DFT results

Task: estimate the r2SCAN result for Co solute atom at the [001] symmetric tilt Σ5 (310) grain boundary in face-centred cubic Rh (substituting for Rh 1.8 Å from the boundary plane, one solute atom per 0.91 nm²) (remark: this method missed its lab check).
Answer: segregation energy from a substitutional site in bulk Rh (negative if bound) -0.13 eV